DFT results

Sc6SbS4 in Cmcm, (130) surface / DFT-r2SCAN (remark: on (130), next to Sc) / energy of H2's fragments side by side in r2SCAN: -1.10 eV
BaSrTi2O6 in P4/mmm / DFT-HSE06 / net magnetic moment: 0.00 μB per atom
Al2SiTe in I-42d, Zn_i / r²SCAN, against HSE06's band edges / defect's donor level, below the conduction-band bottom: 0.79 eV / defect's deepest level, from the nearer band edge: 0.79 eV
(02-21) Nd2Fe4Rh13 surface in R3m / DFT-r2SCAN / surface energy: 2.06 J/m²
CaY3Au2 in Pmc21 / DFT-r2SCAN / bulk modulus: 61 GPa
BiOS in I4/mmm, Y_i / a hydrogen-like model (on r²SCAN+rVV10's band mass) (remark: a hydrogen-like estimate) / defect's donor level by DD-RSH-CAM, below the conduction-band bottom: 0.00 eV
Li2GeS3 in Cmc21 / DFT-r2SCAN / density: 2.40 g/cm³ / energy above competing phases: 42 meV/atom / cohesive energy: 3.64 eV/atom
(11-22) Pd2BiTe surface in P-6m2 / RPBE / surface energy: 0.38 J/m²
BaCu3Si2 in Cmcm / DFT-r2SCAN / bulk modulus: 90 GPa
Hf5Ga3 in P63/mcm, neutral Va_Hf / DFT-r2SCAN / change of the net moment by a vacancy: -3.68 μB
tristrontium tungstate (Sr3WO6) in R-3 / r²SCAN+rVV10 / net magnetic moment: 0.00 μB per atom
CoIn24Si11S36 in P1 / r²SCAN+rVV10 / density: 3.96 g/cm³ / energy above competing phases: 119 meV/atom / cohesive energy: 3.78 eV/atom